formula, system, theory, remark, net charge on O from ground-state IAO population analysis [e]
SiO2 on Si0.5Ge0.5(001) strained to Si, O atom (bonded to 2 Si at 1.60 to 1.63 Å with an angle of 143°; 2.6 Å from the defect's centre; 1.3 Å into the Si0.5Ge0.5 from the interface) at interstitial H (charge +1; 1.8 Å into the Si0.5Ge0.5 from the interface) in a stack, DFT-HSE06, one small model of the interface; the alloy is an ordered stand-in; includes a wider rearrangement of the stack, -0.89
amorphous HfO2 on single-layer MoS2, O atom (bonded to 3 Hf at 1.98 to 2.20 Å; 2.4 Å from the defect's centre; 2.6 Å into the amorphous HfO2 from the interface) at an O dangling bond (backed by three Hf) (charge -1; 1.5 Å into the amorphous HfO2 from the interface) in a stack, HSE06 on HSE06+D3(BJ) geometries, one small model of the interface, -0.76
a-SiO2 on (-201)-oriented β-Ga2O3, O atom (bonded to 2 Si at 1.64 to 1.66 Å with an angle of 131°; 5.0 Å from the defect's centre; 1.5 Å into the amorphous SiO2 from the interface) at interstitial H (charge +1; 0.3 Å into the β-Ga2O3 from the interface) in a stack, DFT-HSE06, one small model of the interface; a lower structure may be missing, -0.90
Si(001)–Si2N2O interface, O atom (bonded to 3 Si at 1.77 to 1.87 Å; 0.7 Å from the defect's centre; 3.2 Å into the amorphous Si2N2O from the interface) at an N vacancy (charge +1; 2.7 Å into the amorphous Si2N2O from the interface) in a stack, DFT-HSE06, one small model of the interface; atoms move off their sites, -0.84
amorphous InGa3Zn2O8 capped with amorphous HfO2, O atom (bonded to 1 H at 0.98 Å and 2 Hf at 2.22 to 2.40 Å; bonded to the added H; 0.7 Å into the amorphous InGa3Zn2O8 from the interface) at interstitial H (charge +1; 0.9 Å into the amorphous InGa3Zn2O8 from the interface) in a stack, DFT-HSE06, one small model of the interface, -0.84
Si0.75Ge0.25(001) channel strained to Si with HfO2/SiO2 as gate dielectric, O atom (bonded to 2 Si at 1.66 Å with an angle of 162°; 3.0 Å from the defect's centre; 2.7 Å into the amorphous SiO2 from the SiO2/HfO2 interface nearest the channel's lower face) at a Si dangling bond (backed by two Ge and one Si) with added OH (charge 0; 0.3 Å into the amorphous SiO2 from the Si0.75Ge0.25/SiO2 interface at the channel's lower face) in a stack, DFT-HSE06, one small model of the interface; the alloy is an ordered stand-in, -0.89
1.5% biaxially compressed SiO2/Si(001), O atom (bonded to 2 Si at 1.61 to 1.67 Å with an angle of 135°; 3.3 Å from the defect's centre; 0.8 Å into the amorphous SiO2 from the interface) at a Si dangling bond (backed by three Si) (charge -1; 0.5 Å into the Si from the interface) in a stack, DFT-HSE06, one small model of the interface, -0.90